formula; space group; case; theory; remark; result
C10H4Br2N4S4; P21/c, No. 14; pressurized to 2 GPa; HISS; -; computed band-gap energy 1.99 eV
AlPt3Mn2; P4mm, No. 99; -; LDA; -; net magnetic moment μ 1.15 μB/atom
α-Y2Si2O7; P-1; -; B3PW91; -; computed Eg (direct) 6.988 eV
In2NaAgSe4; I-42m, No. 121; -; OFR2; doubtful; directionally averaged hole effective mass (harmonic mean) 0.340 m₀